Computed values

* Cs₃P₁₁ (space group R32): DFT-r2SCAN theoretical Kane energy at the minimum direct band gap 0.25 eV
* HMnPd₂ (space group I4̄m2): DFT-r2SCAN site magnetic moment (max.) 4.13 Bohr magnetons, magnetisation μ_0M 0.00 T, magnitude of the spin polarisation of the Fermi-level density of states 0.0 %, FM stabilisation energy against the most favourable competing order -115.3 meV per magnetic atom